Calculated properties

HgGaTe$_2$Cl (Cm) by r2SCAN+rVV10 => energy of formation -0.5 eV/atom
Ba$_2$TeSe (R$\bar{3}$m) by r2SCAN+rVV10 => energy of formation -2.2 eV/atom
As2Se3 (C2/m) by r2SCAN => energy of formation -0.1 eV/atom; vs experiment: As2Se3 (phase not stated): formation enthalpy = -102.6 kJ/mol
Ir$_2$VO$_7$ (P2/c) by r2SCAN+rVV10 => energy of formation -1.4 eV/atom
LiVO2 (I41/amd) by r2SCAN+U => energy of formation -2.5 eV/atom
Fe$_3$IrCd (P4/nmm) by r2SCAN => energy of formation 0.0 eV/atom
WB$_6$ (Pmm2) by r2SCAN => energy of formation -0.1 eV/atom
Cs2BaFe12O20 (Fm-3) by r2SCAN+U => energy of formation -1.7 eV/atom
CuCoAsO$_5$ (P2$_1$/c) by r2SCAN+U+rVV10 => energy of formation -1.2 eV/atom
Ga(CO$_3$)F (P6$_3$/m) by r2SCAN+rVV10 => energy of formation -1.9 eV/atom
Y$_2$CoSe$_2$F$_4$ (P6$_3$/mmc) by r2SCAN+rVV10 => energy of formation -3.0 eV/atom
ZnGa$_2$GeN$_4$ (Pc) by r2SCAN => energy of formation -0.5 eV/atom
Si2Se3 (P6122) by r2SCAN+rVV10 => energy of formation -0.4 eV/atom
Mg$_6$Sb$_3$As (P3m1) by HSE06+D3 => energy of formation -0.5 eV/atom
BiMo$_2$O$_7$(O$_3$) (P2$_1$/m) by r2SCAN+rVV10 => energy of formation -1.5 eV/atom
Sc$_7$Si$_3$ (P4/mmm) by r2SCAN => energy of formation -0.4 eV/atom